| crystal | system | functional | remark | change in the ferromagnetic slab's spin moment on coating [μB per molecule] |
|---|---|---|---|---|
| (0001) face of bare cobalt | ordered monolayer of the phosphonic acid C11H25O4P (R-PO(OH)2 → RPO3H* + ½ H2, R = 11-hydroxyundecyl), 4.76 molecules/nm², 1 per cell | r2SCAN+rVV10 on rev-vdW-DF2 geometries | not checked against measurements; uncertain by about 0.2 μB | 0.3 |